DFT (r2SCAN) predicts that Be$_{4}$Cu$_{3}$GaNi$_{2}$ in P4/mmm has a modulus of rigidity (G) of 63 GPa and an elastic modulus of 168 GPa.
r2SCAN+rVV10 predicts that W2Se3S in P63/mmc (temperature: 300) has a largest principal value of the r2SCAN BTE lattice thermal conductivity tensor at room temperature of 56.14 W/(m·K), an average lattice thermal conductivity κ$_{L}$ at room temperature without isotope scattering (Boltzmann transport equation, r2SCAN) of 40.18 W/(m·K), a four-phonon scattering fraction for heat-carrying modes at room temperature from the Boltzmann transport equation with r2SCAN of 2.1 %, a phonon MFP at 50% of cumulative κ$_{L}$ at room temperature from the Boltzmann transport equation with r2SCAN of 226.9 nm, a lattice thermal conductivity along the a axis at room temperature from the Boltzmann transport equation with r2SCAN of 56.14 W/(m·K) and a r2SCAN lattice thermal conductivity κ$_{L}$ in the b direction at room temperature from the phonon Boltzmann equation of 56.14 W/(m·K).
r2SCAN+U predicts that Ag2CdNiO4 in P2/c has an E$_{f}$ of -0.71 eV/atom.
r2SCAN+rVV10 gives the Ag$_{3}$CuSi$_{2}$Te$_{6}$ (1$\bar{1}$1) surface in P1 a surface energy σ of 0.42 J/m^2.